DFT results

ZnTi₂Ge₃ [Amm2] by LDA (remark: doubtful: it includes the strain energy of another functional's geometry) → ΔH_f -0.5 eV/atom
CuPdCa₃, film with its surfaces parallel to the (010) planes, ≈8-Å-thick layer, indices in the ordered crystal's lattice basis by HSE03 → computed band gap 0.0 eV
Ti3Pt [Pm-3n], Ni substituting for Pt, 1 in 8 by PET-OMat-S (machine-learned potential) → substitution energy E_sub 1.9 eV
Bi₃Hf₂Cu [P4̄m2], Pd substitutional on Cu (Pd_Cu), on 1 of 4 sublattice sites by r2SCAN → substitution energy E_sub -0.9 eV
Al₄Pd₃Y₂Mg [P4̄m2], neutral Al vacancy (V_Al) (site 3 of 3), 30 atoms per supercell by r2SCAN → average nearest-neighbor outward relaxation at the defect site -0.177 angstrom, maximum atomic displacement in the host lattice 0.657 angstrom
Co₈Nb₃Ta [P3m1], neutral Co-on-Nb antisite defect (Co_Nb) (next to 12 Co and 4 Nb), supercell size: 36 atoms, reference: pure elements by PET-OMat-S (machine-learned potential) → defect formation enthalpy ΔH_f 0.4 eV
Sc8PdCu2 [C2/m], (110) surface, 13.4 Å film by SG4 → electron work function 3.0 eV
U₃O₈ [P3̄1m] by AM05+U → net magnetic moment μ 0.2 Bohr magnetons per atom